Computed values

formula & case & theory & remark & molecular adsorption energy (negative if bound) [eV] \\
\hline
amorphous TiO2 with 4.1 OH per nm² & TiCl4 adsorbed on a full inhibitor layer of butanethiol (bound by BuSH + OH* → C4H9S* + H2O; 2.7 per nm²), 1.46 nm² cell & ωB97M-V//r2SCAN+rVV10 & not checked against measurements; one patch of a glass that a learned potential made & -1.70 \\